Task: estimate the WC result for CsRbLiAlH6 (space group P3m1) (remark: doubtful: it includes the strain energy of another functional's geometry).
Answer: energy of mixing from Rb2LiAlH6 and Cs2LiAlH6 in the P-3m1 structure 2.635 meV/atom